Calculated properties

Formula & Space group & System & Functional & Volume [Å³ per atom] \\
\hline
YRh3C & Pm-3m & +3% uniaxial strain along [111] & PET-OMAD-S (machine-learned potential) & 14.1 \\